Computed values

monoclinic HgCdMg₂Te₄ (space group Cm, monoclinic) (biaxially strained by +0.75% in the (001) plane) was studied in MACE-MPA-0 (machine-learned potential), where its mean atomic volume equals 36.1 Å^3/atom. Within GGA-PBE, trigonal ordered Al₀.₅Ga₀.₅P (space group P3m1, trigonal) is found to have a ΔEf of -0.52 eV/atom. alarsite (aluminum orthoarsenate) was studied in GGA-PBEsol (remark: doubtful), where its orientationally averaged effective hole mass (harmonic average) equals 4.044 m0. Within GGA-PBEsol, tetragonal CdMnBa₂O₄ (space group P4/mmm, tetragonal) (biaxially strained by -1.2% in the (001) plane) is found to have a mean atomic volume of 16.8 Å^3/atom.